Computed values

crystal	system	functional	remark	result
bare Cu(111) slab	bis(cyclopentadienyl)dimethylhafnium adsorbed on a full inhibitor layer of aniline (bound by aniline → C6H6N* + ½ H2; 5.4 per nm²), less one molecule per cell,, 1.48 nm² periodic slab model	r2SCAN+rVV10	-	shortest intermolecular H···H contact (molecule to inhibitor) 2.23 Å; Δz of the precursor's Hf from the undisturbed layer's top heavy atom, positive above it 3.8 Å; Bader net charge of the adsorbate -0.01 e
amorphous SiO2 with 4.1 OH per nm²	tricarbonyl(trimethylenemethane)ruthenium adsorbed on a full inhibitor layer of phenylphosphonic acid (bound by PhPO3H2 + OH* → PC6H6O3* + H2O; 3.4 per nm²), 1.45 nm² cell	r2SCAN+rVV10	one patch of a glass that a learned potential made; the slab has a lower form	shortest intermolecular H···H contact (molecule to inhibitor) 2.22 Å; Δz of the precursor's Ru from the undisturbed layer's top heavy atom, positive above it 1.7 Å; Bader net charge of the adsorbate 0.00 e
amorphous HfO2 with 6.7 OH per nm²	tetrakis(dimethylamido)hafnium adsorbed on a full inhibitor layer of pinacolborane (bound by HBpin + H* → BC6H12O2* + H2; 3.3 per nm²), 1.19 nm² cell	r2SCAN+rVV10	one patch of a glass that a learned potential made	shortest intermolecular H···H contact (molecule to inhibitor) 2.24 Å; Δz of the precursor's Hf from the undisturbed layer's top heavy atom, positive above it 2.0 Å; Bader net charge of the adsorbate 0.00 e
Mo(110), with half a layer of O in threefold hollows (2×1)	tetrakis(dimethylamido)hafnium adsorbed on a full inhibitor layer of aniline (bound by aniline → C6H6N* + ½ H2; 3.9 per nm²), less one molecule per cell,, 1.82 nm² cell	r2SCAN+rVV10	-	shortest intermolecular H···H contact (molecule to inhibitor) 2.03 Å; Δz of the precursor's Hf from the undisturbed layer's top heavy atom, positive above it 1.9 Å; Bader net charge of the adsorbate 0.01 e
bare Ru(0001)	(1-ethyl-1,4-cyclohexadiene)(ethylbenzene)ruthenium adsorbed on a full inhibitor layer of (dimethylamino)trimethylsilane (bound by SiMe3(NMe2) → SiC5H14N* + ½ H2; 1.9 per nm²), 1.57 nm² cell	r2SCAN+rVV10	-	shortest intermolecular H···H contact (molecule to inhibitor) 2.23 Å
adsorbate-free (010) face of NiSi (Miller indices referred to the Pnma cell with b shortest)	tricarbonyl(trimethylenemethane)ruthenium adsorbed on a full inhibitor layer of butanethiol (bound by BuSH → C4H9S* + H*; 4.4 per nm²), 1.13 nm² periodic slab model	r2SCAN+rVV10	the slab has a lower form	shortest intermolecular H···H contact (molecule to inhibitor) 2.24 Å; Δz of the precursor's Ru from the undisturbed layer's top heavy atom, positive above it 1.4 Å; Bader net charge of the adsorbate -0.02 e
native oxide of Co metal (wurtzite CoO(0001) model, 5.7 bridging OH groups per nm²)	tricarbonyl(trimethylenemethane)ruthenium adsorbed on a full inhibitor layer of butanethiol (bound by BuSH + OH* → C4H9S* + H2O; 5.7 per nm²), less one molecule per cell,, 1.40 nm² periodic slab model	r2SCAN+rVV10	-	shortest intermolecular H···H contact (molecule to inhibitor) 2.25 Å; Δz of the precursor's Ru from the undisturbed layer's top heavy atom, positive above it 2.2 Å; Bader net charge of the adsorbate -0.01 e
OH-terminated a-MoO$_3$ (4.1 OH/nm²) as a model for molybdenum native oxide	tetrakis(dimethylamido)hafnium adsorbed on a full inhibitor layer of 3-hexyne (bound by hexyne + H* → C6H11*; 2.7 per nm²), 1.46 nm² periodic slab model	r2SCAN+rVV10	one patch of a glass that a learned potential made	shortest intermolecular H···H contact (molecule to inhibitor) 2.28 Å; Δz of the precursor's Hf from the undisturbed layer's top heavy atom, positive above it 1.4 Å; Bader net charge of the adsorbate 0.02 e
bare TiN(100) surface	dicarbonyl(cyclopentadienyl)(ethyl)ruthenium adsorbed on a full inhibitor layer of acetylacetone (enol) (bound by Hacac → C5H7O2* + ½ H2; 3.4 per nm²), 1.78 nm² periodic slab model	r2SCAN+rVV10	its electronic state is in doubt	shortest intermolecular H···H contact (molecule to inhibitor) 2.13 Å; Δz of the precursor's Ru from the undisturbed layer's top heavy atom, positive above it 3.3 Å; Bader net charge of the adsorbate -0.02 e
bare W(110) slab	tris(tert-butoxy)(hydroxy)silane adsorbed on a full inhibitor layer of aniline (bound by aniline → C6H6N* + ½ H2; 2.7 per nm²), 1.48 nm² periodic slab model	r2SCAN+rVV10	-	shortest intermolecular H···H contact (molecule to inhibitor) 1.98 Å; Δz of the precursor's Si from the undisturbed layer's top heavy atom, positive above it 0.4 Å; Bader net charge of the adsorbate -0.05 e
clean, unfunctionalized surface of amorphous Al$_2$O$_3$	tricarbonyl(trimethylenemethane)ruthenium adsorbed on a full inhibitor layer of aniline (bound by aniline → C6H6N* + H*; 2.7 per nm²), 1.11 nm² periodic slab model	r2SCAN+rVV10	one patch of a glass that a learned potential made	shortest intermolecular H···H contact (molecule to inhibitor) 1.99 Å; Δz of the precursor's Ru from the undisturbed layer's top heavy atom, positive above it -0.4 Å; Bader net charge of the adsorbate -0.04 e
Si$_{0.5}$Ge$_{0.5}$(100) with OH on the Si end and H on the Ge end of each dimer, placed on alternate sides of the row	tricarbonyl(trimethylenemethane)ruthenium adsorbed on a full inhibitor layer of (dimethylamino)trimethylsilane (bound by SiMe3(NMe2) + H* → SiC3H9* + C2H7N; 3.3 per nm²), less one molecule per cell,, 1.22 nm² periodic slab model	r2SCAN+rVV10	one random arrangement of the alloy	shortest intermolecular H···H contact (molecule to inhibitor) 2.15 Å; Δz of the precursor's Ru from the undisturbed layer's top heavy atom, positive above it 1.0 Å
bare Pt(111) slab	tricarbonyl(trimethylenemethane)ruthenium adsorbed on a full inhibitor layer of butanal (bound by butanal → C4H7O* + ½ H2; 5.4 per nm²), less one molecule per cell,, 1.67 nm² periodic slab model	r2SCAN+rVV10	the reference layer relaxed to a lower form	shortest intermolecular H···H contact (molecule to inhibitor) 2.10 Å; Δz of the precursor's Ru from the undisturbed layer's top heavy atom, positive above it 2.0 Å; Bader net charge of the adsorbate -0.01 e